| Compound | Case | Functional | Remark | Result |
|---|---|---|---|---|
| slab model of the orthorhombic Pca21 ZrO2 (111) surface (free-standing, 5 cation layers) | polar axis c, with 2 × (O replaced by 2 F) on each face per 46 Å² cell | r2SCAN+rVV10 | not checked against measurements; it may have no barrier to the lower form; only metastable | mean bond length in cation plane 1 from the P+ surface 2.085 Å; mean bond length in cation plane 2 from the P+ surface 2.127 Å; mean bond length in cation plane 3 from the P+ surface 2.132 Å; mean bond length in cation plane 4 from the P+ surface 2.132 Å; mean bond length in cation plane 5 from the P+ surface 2.099 Å |
| slab model of the orthorhombic Pca21 HfO2 (100) surface (free-standing, 6 cation layers) | polar axis c, with 1 × (O replaced by 2 F) on each face per 25 Å² cell | r2SCAN+rVV10 | not checked against measurements | average bond length in cation layer 1 from the surface (averaged over both surfaces) 2.079 Å; average bond length in cation layer 2 from the surface (averaged over both surfaces) 2.126 Å; average bond length in cation layer 3 from the surface (averaged over both surfaces) 2.129 Å |